First-principles data

amorphous SiO2/predominantly crystalline HfO2 with an oxide layer of 75% boron and 25% promethium by r²SCAN (remark: a learned potential made the glass) → V_t shift -0.311 V, thickness gain 2.228 angstrom, (E − E_crystalline oxide) per cation -0.064 eV